crystal & space group & theory & result \\
\hline
Sr2Au5Zn5 & Pmmm & r2SCAN meta-GGA & Sr 4d partial density of states at the Fermi level per eV per Sr atom 0.54; Au 5d partial density of states at the Fermi level per eV per Au atom 0.065; Zn 3d partial density of states at the Fermi level per eV per Zn atom 0.007 \\
Sr3Pt2Bi3 & Cmcm & r²SCAN+rVV10 & Sr 4d partial density of states at the Fermi level per eV per Sr atom 0.21; Pt 5d partial density of states at the Fermi level per eV per Pt atom 0.30; Bi 6s partial density of states at the Fermi level per eV per Bi atom 0.030; Bi 6p partial density of states at the Fermi level per eV per Bi atom 0.38 \\
Ni12Sn3Te & P4/mmm & r2SCAN meta-GGA & Ni 3d partial density of states at the Fermi level per eV per Ni atom 0.51; Sn 5s partial density of states at the Fermi level per eV per Sn atom 0.010; Sn 5p partial density of states at the Fermi level per eV per Sn atom 0.14; Te 5s partial density of states at the Fermi level per eV per Te atom 0.029; Te 5p partial density of states at the Fermi level per eV per Te atom 0.62 \\
Cu2NiF5 & Cmcm & r²SCAN+U & Cu 3d partial density of states at the Fermi level per eV per Cu atom 1.09; Ni 3d partial density of states at the Fermi level per eV per Ni atom 0.019; F 2p partial density of states at the Fermi level per eV per F atom 0.068 \\
SrFeGaP & P4/nmm & r2SCAN meta-GGA & Sr 4d partial density of states at the Fermi level per eV per Sr atom 0.37; Fe 3d partial density of states at the Fermi level per eV per Fe atom 0.63; Ga 4s partial density of states at the Fermi level per eV per Ga atom 0.056; Ga 4p partial density of states at the Fermi level per eV per Ga atom 0.49; P 3p partial density of states at the Fermi level per eV per P atom 0.11 \\
BaNiAs & Pnma & r²SCAN+rVV10 & Ba 5d partial density of states at the Fermi level per eV per Ba atom 0.61; Ni 3d partial density of states at the Fermi level per eV per Ni atom 0.99; As 4s partial density of states at the Fermi level per eV per As atom 0.018; As 4p partial density of states at the Fermi level per eV per As atom 0.60 \\
Ta2PdS6 & C2/m & r²SCAN+rVV10 & Pd 4d partial density of states at the Fermi level per eV per Pd atom 0.025; Ta 5d partial density of states at the Fermi level per eV per Ta atom 0.20; S 3p partial density of states at the Fermi level per eV per S atom 0.027 \\
Heusler Au2MnAl & - & r2SCAN meta-GGA & Au 5d partial density of states at the Fermi level per eV per Au atom 0.085; Mn 3d partial density of states at the Fermi level per eV per Mn atom 0.46; Al 3p partial density of states at the Fermi level per eV per Al atom 0.40 \\